Simulation summary

orthorhombic strontium magnesium silicide (SrMg₃Si₃) (#63) by r2SCAN (remark: metallic, and in good metals electrons carry most of the heat) -> bulk over shear modulus 1.25, longitudinal sound speed 6.69 km/s, transverse sound speed 4.16 km/s, mean sound speed 4.58 km/s, Debye temperature 487 K, minimum lattice thermal conductivity 1.1 W/(m K)
triclinic C₁₆H₁₄CoN₄O₂S₂ (#2) by r2SCAN+rVV10 -> mean Bader charge (Co) 1.30 e, mean Bader charge (C) 0.31 e, mean Bader charge (O) -1.19 e, mean Bader charge (N) -1.37 e, mean Bader charge (H) 0.09 e, mean Bader charge (S) 0.20 e
Tutton salt K₂Co(SO₄)₂·6H₂O by r2SCAN+U -> shear modulus 11.4 GPa, Young's modulus 30.1 GPa, Poisson ratio 0.32, density 2.23 g/cm³, hydrostatic bulk modulus 27.8 GPa, universal anisotropy index 0.38; vs lab value: density = 2.218 g/cm³
monoclinic palladium vanadium telluride (Pd₂VTe₃) (#11) by r2SCAN+rVV10 -> mean Bader charge (Pd) -0.33 e, mean Bader charge (V) 1.18 e, mean Bader charge (Te) -0.18 e